Calculated properties

| crystal | symmetry | system | method | remark | energy of formation [eV] |
|---|---|---|---|---|---|
| Hf2GaN | P63/mmc | neutral Hf vacancy, 32-atom cell, from the pure elements | DFT (PBEsol) | - | 3.13 |
| Zr<sub>3</sub>S<sub>2</sub>Se<sub>3</sub>Te | - | neutral Zr vacancy (V<sub>Zr</sub>) (next to 1 S, 4 Se and 1 Te) in a sheet, 27-atom cell, from the pure elements | DFT (PBEsol) | - | 5.01 |
| Ni<sub>7</sub>Al<sub>3</sub> | C2/m | neutral Al vacancy (V<sub>Al</sub>) (next to 2 Al and 10 Ni), 30-atom cell, Ni-rich | DFT (PBEsol) | - | 1.67 |
| Ru2FeAl | P4/mmm | neutral Fe vacancy, 32-atom cell, from the pure elements | PET-OMat-S (machine-learned potential) | - | 2.17 |
| Cd<sub>5</sub>HgSe<sub>3</sub>Te<sub>3</sub> | P3m1 | neutral Te vacancy (V<sub>Te</sub>) (site 3 of 3), 36-atom cell, from the pure elements | HSE06 hybrid DFT | doubtful: two programs disagree under PBEsol | 2.92 |
| MgCu<sub>6</sub>Al | P-6m2 | neutral Al antisite on the Cu site (Al<sub>Cu</sub>) (site 1 of 2), 24-atom cell, from the pure elements | MACE-MPA-0 (machine-learned potential) | - | -0.18 |
| Ga<sub>4</sub>N<sub>3</sub>P | Pmn2<sub>1</sub> | neutral Li at an interstitial site (Li<sub>i</sub>), 32-atom cell, from the pure elements | DFT (PBEsol) | - | 1.27 |
| NbMo<sub>11</sub>Al<sub>4</sub> | I-42m | neutral Nb antisite on the Mo site (Nb<sub>Mo</sub>) (site 3 of 3), 32-atom cell, from the pure elements | vdW-DF3-opt1 | doubtful: it includes the strain energy of another functional's geometry | -0.11 |